Calculated properties

RPBE//r2SCAN+rVV10 run on β-Si3N4(0001) with 6.0 NH2 and 6.0 NH per nm², reaction N-H* + HfI4 → N-HfI3* + HI (first ligand exchange), 1.50 nm² cell (remark: not checked against measurements) finished: reactant adsorption energy (negative if bound) = 0.33 eV
r2SCAN on HSE06 geometries run on argutite (germania), technetium on the germanium site, charge +2, spin 1/2, about D2h symmetry, nucleus: Tc with 6 O at 1.88 Å, part of the defect and with the most spin (remark: transition-metal guests' couplings missed their lab check; the orbital term is left out, and may be large) finished: isotropic ⁹⁹Tc hyperfine coupling a = -247 MHz, ⁹⁹Tc dipolar hyperfine constant b (A∥ = a + 2b) = -121 MHz
TASK on r2SCAN+rVV10 geometries run on a shorted capacitor of tetragonal (P4mm) BaTiO3 (001) between Pt(001) electrodes, 17 cation planes thick, ending in BaO, fcc Pt strained to fit the film, abrupt single-domain model, with Sr in place of all the outermost cations at its top interface, at the top electrode (remark: the same calculation in r2SCAN+rVV10 missed its lab check; includes any change in the interface's bonding) finished: electron barrier change ΔΦ_n upon polarization switching (away from the electrode minus toward it) = 0.34 eV
r2SCAN meta-GGA run on amorphous InGaZnO_x (In/Ga/Zn molar ratio 1/4/1), O atom (bonded to 3 Ga; 3.69 Å from the defect) at an O vacancy holding two H (charge 0; as two H on metals; the missing O was bonded to 1 In, 1 Ga and 1 Zn; nearest metals Zn at 2.1 Å, Ga at 2.2 Å, In at 2.6 Å, Ga at 2.8 Å and Zn at 3.1 Å) (remark: such values missed their lab check; a learned potential made the glass) finished: ¹⁷O C_Q = 4.06 MHz, quadrupolar asymmetry parameter η_Q = 0.71
HISS run on interstitial O atom close to the interface of amorphous HfO₂ with single-layer MoS₂, 0.1 Å into the monolayer MoS2 from interface 2, bonded to 3 Hf at charge +2, bonded to 3 Hf at charge -2 (remark: one site in one model; includes a wider rearrangement of the stack; the defect moves or rebonds away from this site; its depth differs with its charge; the same calculation in HSE06 missed its lab check) finished: effective correlation energy U_eff at charge state 0 = 2.79 eV, effective correlation energy U_eff at charge state -1 = -1.66 eV
DFT (PBEsol) run on tungsten (No. 223), A15 structure, in shear on (001) along [110], other stresses relaxed finished: Cauchy shear stress τ under 1.4% shear deformation = 1.44 GPa, Cauchy shear stress τ under 3.5% shear deformation = 3.62 GPa, Cauchy shear stress τ under 7% shear deformation = 7.22 GPa, Cauchy shear stress τ under 10.5% shear deformation = 10.7 GPa, Cauchy shear stress τ under 14% shear deformation = 13.9 GPa, Cauchy shear stress τ under 17.5% shear deformation = 16.8 GPa
LAK on r2SCAN geometries run on amorphous InGaZnO_x (In/Ga/Zn molar ratio 3/1/1), O atom (bonded to 4 In; 3.09 Å from the defect) at an O vacancy holding two H (charge 0; as two H on metals; the missing O was bonded to 2 In and 1 Ga; nearest metals In at 1.8 Å, Ga at 2.0 Å, In at 2.9 Å, Zn at 3.1 Å and In at 3.3 Å) (remark: such values missed their lab check; a learned potential made the glass; includes a lasting rearrangement of the glass; the sign means little, as η is near 1) finished: ¹⁷O C_Q = 1.51 MHz
r2SCAN+rVV10 run on tetragonal P42/nmc Hf₀.₇₅Zr₀.₂₅O₂ with Ti substituting 3.12% of the cations, stress-free, one quasi-random Hf23Zr8TiO64 cell (remark: not checked against measurements) finished: smallest pseudocubic lattice constant = 5.051 Å, intermediate-length cell edge in the pseudocubic setting = 5.051 Å, longest pseudocubic lattice parameter = 5.183 Å
r2SCAN ΔSCF on r2SCAN+rVV10 geometries run on clean Ge(100)-p(2×2) surface with asymmetric dimers, surface Ge atom (bonded to 3 Ge, and to In of the adsorbate; 0.3 Å below the adsorbate-free surface's top heavy atom; one of 2 alike) beside the adsorbed product of the step InMe2* → InMe* + Me* (earlier: InMe3 dissociates at its bond to Me), coverage 0.78 per nm² (remark: its lab check passed, but had no case like this; a 3p hole stands in for the 3d one; the product may have lower forms) finished: Ge 3d5/2 BE (vs. E_vac of the adsorbate-free surface, one-point calibration to experiment) = 33.51 eV, Ge 3d5/2 core-level shift with respect to the substrate line = -0.29 eV, initial-state Ge 3d5/2 chemical shift referenced to the substrate signal = -0.25 eV, final-state contribution to the Ge 3d5/2 core-level shift relative to the substrate peak = -0.04 eV
HSE06 on r2SCAN geometries run on Ga₂O₃ in the amorphous phase, O atom (bonded to 3 Ga; 3.74 Å from the defect) at an O vacancy (charge +2; the missing O was bonded to 4 Ga; nearest metals Ga at 2.1 Å, Ga at 2.1 Å, Ga at 2.3 Å, Ga at 2.4 Å and Ga at 3.1 Å) (remark: such values missed their lab check; a learned potential made the glass) finished: ¹⁷O C_Q = 6.22 MHz
HSE06 on r2SCAN geometries run on amorphous In-Ga mixed oxide with a molar In-to-Ga ratio of 1:2, O atom (bonded to 1 In and 2 Ga; 2.32 Å from the defect) at interstitial H (charge -1; as H on metal; nearest metals Ga at 1.6 Å, In at 2.1 Å, Ga at 2.8 Å, Ga at 2.8 Å and Ga at 2.8 Å) (remark: such values missed their lab check; a learned potential made the glass; usually not the lowest form at this charge) finished: ¹⁷O C_Q = 5.03 MHz
LAK on r2SCAN geometries run on In₂O₃ in the amorphous phase, O atom (bonded to 3 In; 3.99 Å from the defect) at an O vacancy holding one H (charge +1; as H on metal; the missing O was bonded to 4 In; nearest metals In at 2.0 Å, In at 2.1 Å, In at 2.2 Å, In at 2.9 Å and In at 3.5 Å) (remark: such values missed their lab check; a learned potential made the glass) finished: ¹⁷O C_Q = 4.24 MHz
transition-state theory on RPBE with r2SCAN+rVV10's prefactor run on single adatom of W at a step of type A (square microfacet) on Cu(111) (remark: the same calculation in r2SCAN+rVV10 missed its lab check on barriers; the adatom is metastable, as it's lower once it enters or rearranges the surface) finished: step-edge diffusion hop rate per path along the lower side of the step at 25 °C = 630000 s⁻¹, step-edge diffusion hop rate per path along the lower side of the step at 100 °C = 1.3e+07 s⁻¹, step-edge diffusion hop rate per path along the lower side of the step at 250 °C = 4.2e+08 s⁻¹, step-edge diffusion hop rate per path along the lower side of the step at 400 °C = 2.8e+09 s⁻¹
rev-vdW-DF2 run on amorphous InGaZnO4 with 6.9 OH per nm², band of the rock of CH3 bonded to C (mixed with the C-C stretch of CH3 bonded to C; the lower in wavenumber of 2 such; one mode per cell) at the reacting site before the step O-H* + O-SiH2(NEt2)* → (O)2SiH2* + HNEt2 (earlier: SiH2(NEt2)2 binds at O-H and loses NEt2 as HNEt2), 1.2 nm² cell (remark: such values missed their lab check in r2SCAN+rVV10; one small patch, and a learned potential made the glass) finished: ω_harm = 1064 cm^-1
r2SCAN+rVV10 + harmonic transition-state theory on rescaled rev-vdW-DF2 geometries and vibrations run on migration of atomic boron into the Rh(211) stepped surface, 1.4 B atoms/nm², from its most stable site up to 2.15 Å deep to that 2.15 to 4.3 Å deep (remark: not checked against measurements; the slab may have a lower magnetic state) finished: log₁₀[k(200 °C)/s⁻¹] = -12.0, log₁₀[k(300 °C)/s⁻¹] = -7.6, log₁₀[k(400 °C)/s⁻¹] = -4.5
optB88-vdW//rev-vdW-DF2 run on reaction Si2H6* → SiH3SiH2* + H* on Si-terminated IrSi(011) (axes b < a < c) precovered with 2.5 CH2CHCH2 per nm², 1.57 nm² cell (remark: the same calculation in rev-vdW-DF2 missed its lab check on clean surfaces' barriers; it may split as it lands; the saddle has no imaginary mode on a rigid slab; the saddle is mainly another motion than the bond's breaking) finished: barrier height from the adsorbed reactant to the transition state = 0.17 eV
rev-vdW-DF2 run on CH₂CHO + O → CH₂CO + OH reaction with all species adsorbed on Pt(111) (remark: this method missed its lab check) finished: barrier height from the separately adsorbed reactants = 1.17 eV
DD-PBE0 on HSE06 geometries run on polar orthorhombic hafnia (No. 29), strontium–hydrogen defect pair (Sr_Hf–Hᵢ), charge 0, spin 1/2, about C1 symmetry, nucleus: Sr with 7 O at 2.32 to 2.49 Å and 1 H at 2.41 Å, part of the defect, 2.32 Å from the atom with the most spin (remark: this charge is never the stable one; the electron may be partly the host's own; the isotropic part lacks core polarization) finished: a_iso(⁸⁷Sr) = -20.1 MHz, ⁸⁷Sr anisotropic hyperfine coupling b (A∥ = a + 2b) = -7.15 MHz
ωB97M-V//r2SCAN+rVV10 run on HfO₂(1̄11) (monoclinic, fluorinated surface, 18.3 F/nm²), reaction Hf(C2H5)2* + F* + C2H6(g) → Hf(C2H5)3* + HF(g) at a top Hf atom (originally bonded to 6 F; already out on the surface, 6.3 Å from its lattice site), in a rebuilt form of the surface, 1.31 nm² cell (remark: not checked against measurements; the surface has many rebuilt forms, and lower ones may exist; the surface is metastable, as it has a lower form) finished: ΔE of ligand uptake = 2.55 eV
r2SCAN+rVV10//rev-vdW-DF2 run on dissociation of adsorbed CH₃O into HCHO* and H* on Al-terminated Ni₂Al₃(101̄1) (remark: not checked against measurements) finished: ΔE_rxn (species adsorbed separately) = 0.13 eV
LAK with a full core hole on r2SCAN geometries run on amorphous InGaZnO_x (In/Ga/Zn molar ratio 3/2/1), O atom (of a hydroxyl; neighbours In at 2.20 Å (which has 6 O), In at 2.21 Å (5 O); H at 1.002 Å; 1.0 Å from the defect) at interstitial H (charge +1; as a hydroxyl; nearest metals In at 2.4 Å, In at 2.6 Å, Ga at 3.0 Å, In at 3.1 Å and In at 3.3 Å), 1 eV broadening, energy scale calibrated to ZnO's measured peak (remark: not checked against measurements; a learned potential made the glass) finished: cross section at the 1st of 3 maxima in the O K-edge NEXAFS spectrum = 0.89 Mb, O K-edge absorption cross section at the 2nd of 3 peaks = 0.84 Mb, oxygen K-edge X-ray absorption cross section at peak 3 of 3 = 1.23 Mb
HISS run on interstitial H in amorphous In-Ga-Sn-Zn oxide (In:Ga:Sn:Zn = 2:1:1:2), Fermi level at the conduction band minimum, against ½H2 (remark: a learned potential made the glass; the activation energy is too high, to judge by measurements on In-Ga-Zn oxides) finished: standard deviation across samples of the minimum formation energy plus long-range diffusion barrier, charge +1 = 0.14 eV
CCSD(T)//ωB97X-D3(BJ) run on the gas-phase dissociative ionization e⁻ + WCp(NO) → W(NO)⁺ + Cp + 2 e⁻ (remark: not checked against measurements; some of this molecule's thresholds have a large triples correction; a ground state's spin is unsure) finished: thermodynamic threshold energy at 0 K = 12.39 eV
ωB97M-V//ωB97X-D3(BJ) run on gas-phase dissociation NbCl4(NEtMe)⁺ → NbCl4 + NEtMe⁺ (rearranged) (remark: not checked against measurements; the ion is at best metastable) finished: energy change on dissociation at 0 K = -0.86 eV